Simulation summary

## perovskite CaTiO3 with 3 Nd for Ca and 3 Al for Ti in 8 formula units, one quasi-random cell, stress-free
DFT (LDA) results
remark: not checked against measurements; the perovskite cell's tilts and polarity may come from its cation order
formation energy relative to 0.625 perovskite CaTiO₃ + 0.375 perovskite NdAlO₃: 51.4 meV per formula unit